## InGaZnO4 (P2/m), Hg on Ga's site, with its cations ordered, in its lowest form at each charge
r2SCAN meta-GGA results
remark: one charge would lose its carrier to a band; not checked against measurements
transition level above valence band (+1/0): -0.13 eV
pressure coefficient of the transition level's height above the valence band (+1/0): -2 meV/GPa
pressure coefficient of the transition level's depth below the conduction band (+1/0): 22 meV/GPa

## Mo-for-Hf substitution in amorphous Hf$_{41}$Si$_{11}$N$_{48}$, site average
RPBE on r²SCAN geometries results
remark: not checked against measurements; a learned potential made the glass; the electronic state varies in some hops; some hops differ from the host atom's; sites were chosen for an easy hop of the host's atom
activation energy of the vacancy hop relative to Hf's own (barrier difference less binding): 0.20 eV

## monoclinic HfO$_2$ (P2$_1$/c, No. 14), Hg at the Hf position (Hg$_{\mathrm{Hf}}$), net magnetization 1 μB (q = +1), 0 μB (q = 0)
HISS results
remark: this method missed its lab check
transition level above valence band (+1/0): 1.47 eV
transition level below conduction band (+1/0): 5.10 eV

## amorphous SiOCN network in which 11% of the atoms are hydrogen (simulation cell Si$_{40}$O$_{40}$N$_{18}$C$_{10}$H$_{14}$), reaction Si-N + H2 → Si-H + H-N of one molecule with one Si-N bond, for one 1.73 Å Si–N bond chosen for a low-energy transition state, attacked Si bonded to 2 O, 1 N and 1 C, leaving N bonded to 3 Si at 107° and 135° to that bond
transition-state theory on r²SCAN+rVV10 results
remark: not checked against measurements; the glass is a bond-switching model; the highest of 2 saddles; the attacked bond doesn't fully break; no tunnelling or back reaction
log10 of the prefactor in s⁻¹ (including the zero-point term, 25 °C): 8.1
log10 of the rate constant in s⁻¹ (once the molecule is beside the bond, 400 °C): -7.2
log10 of the rate per bond in s⁻¹ (in equilibrium with the gas at 1 bar, 400 °C): -9.9
log10 of the prefactor in s⁻¹ (including the zero-point term, 400 °C): 8.8
log10 of the rate constant in s⁻¹ (once the molecule is beside the bond, 900 °C): -0.3
log10 of the rate per bond in s⁻¹ (in equilibrium with the gas at 1 bar, 900 °C): -3.0

## Hf(NEtMe)4 adsorbed on hydroxylated bixbyite Y2O3(111), with 3.1 bridging OH per nm², coverage 0.52 per nm², intact
r²SCAN+rVV10 results
remark: at best metastable, as a reacted form is lower in r2SCAN+rVV10; a bond of the surface opens
shortest bond from adsorbate N to surface Y: 2.64 Å
shortest bond from adsorbate Hf to surface O: 2.12 Å
shortest hydrogen bond (O-H···N, from the surface's H to the acceptor): 1.93 Å
largest change in Hf-N bond length on adsorption: 0.141 Å
largest change in C-N bond length on adsorption: 0.020 Å
largest change in C-H bond length on adsorption: -0.016 Å

## an isolated pair of neutral Pd and Pb atoms, lowest electronic state found, relative to the separate atoms
scalar-relativistic ωB97M-V results
remark: not checked against measurements
interaction energy (0.9 Å apart): 500.2 eV
interaction energy (1 Å apart): 318.9 eV
interaction energy (1.1 Å apart): 206.7 eV

## gaseous tBuI, name: tert-butyl iodide
binary-encounter-Bethe (BEB) theory on Hartree-Fock orbitals with an ωB97M-V threshold results
remark: not checked against measurements
total electron-impact ionization cross section at 10 eV: 0.560 Å²
total electron-impact ionization cross section at 12 eV: 1.69 Å²
total electron-impact ionization cross section at 15 eV: 3.53 Å²
total electron-impact ionization cross section at 20 eV: 7.12 Å²
total electron-impact ionization cross section at 30 eV: 12.0 Å²
total electron-impact ionization cross section at 50 eV: 15.7 Å²

## rutile TiO$_2$ with 4 Ti replaced by Ta, plus 1 Ti vacancy, per 16 formula units, lowest-energy configuration found, zero stress, space group F$_{222}$
r²SCAN+rVV10 results
remark: not checked against measurements; the rutile cell can't hold a distortion that may lower it
share of O in the valence band edge: 0.98
share of Ti in the conduction band edge: 0.88
share of Ta in the conduction band edge: 0.07
share of O in the conduction band edge: 0.06

## adlayer of vtms on Cu(111), 0.9 nm² cell, vtms: vinyltrimethylsilane, SiC5H12
rev-vdW-DF2 results
remark: not checked against measurements; at best metastable in rev-vdW-DF2
mean adsorption energy per adsorbate (negative if bound) (3.3 per nm²): -0.34 eV

## gas-phase dissociation TaCl4(dmp)⁺ → TaCl4⁺ + dmp, dmp: 3-dimethylaminopropyl
ωB97M-V//ωB97X-D3(BJ) results
remark: not checked against measurements; the ion is at best metastable
dissociation energy at 0 K: 2.20 eV

## asymmetric 52.2° grain boundary (5 -11 3)/(-5 -9 7) (Σ31) in CsCl-type RuAl
GGA-PBEsol results
remark: not checked against measurements; a lower structure may exist
grain boundary energy: 1.72 J/m²

## wurtzite AlN (0001) film sandwiched between short-circuited NiO$_2$-terminated LaNiO$_3$(001) electrodes, 8 cation planes thick, cubic perovskite LaNiO3 strained to fit the film, single domain
PBEsol on r²SCAN+rVV10 geometries results
remark: not checked against measurements; an electrode reconstructed; an interface reacted; sensitive to spin
out-of-plane electric field in the film (negative if it opposes the polarization): 0.9 MV/cm

## gallium zinc oxide (amorphous, 1 Ga per 5 Zn), Zn atom (bonded to 4 O; 3.09 Å from the defect) at interstitial H (charge +1; as a hydroxyl; nearest metals Ga at 2.3 Å, Zn at 2.6 Å, Ga at 2.7 Å, Zn at 2.9 Å and Zn at 3.1 Å)
LAK on r²SCAN geometries results
remark: such values missed their lab check; a learned potential made the glass
quadrupole coupling C_Q of ⁶⁷Zn: -22.9 MHz

## Si adatom on the Si-terminated (10$\bar{1}$0) surface of C40 TaSi$_2$, surface atoms displaced to the lowest-energy structure found in the as-cut cell
PBEsol + transition-state theory with r²SCAN vibrations results
remark: the same calculation in r2SCAN missed its lab check on pure metals' adatoms; its lowest form is Si vacancy plus 2 × Si adatom; a lower path may exist; this form of the face wouldn't be stable in equilibrium
log10 of the defect's own diffusion coefficient in cm²/s at 300 °C (along [010]): -11.6

## scission of surface-bound SiH$_3$SiH$_2$SiH$_2$ into surface-bound SiH$_2$SiH$_2$ and SiH$_3$ on the Co/Si termination of CoSi(100)
rev-vdW-DF2 results
remark: this method missed its lab check; an adsorbate has partly split
activation barrier from the adsorbed reactant: 0.41 eV

## TiN(001)/a-ZrO$_2$/TiN(001) MIM structure with 5.2 added oxygen atoms per nm², Zr atom (bonded to 7 O at 2.05 to 2.29 Å; 3.6 Å into the amorphous ZrO2 from the electrode's outer plane) in a stack
LAK ΔSCF on r²SCAN geometries results
remark: atoms' shifts narrowly missed their lab check; one small model of the interface; the oxide's binding energies are probably too high
difference of the Zr 3d binding energy from that of gaseous ZrF4 (the solid's counted from the Fermi level, and the gas's from the vacuum level): -9.21 eV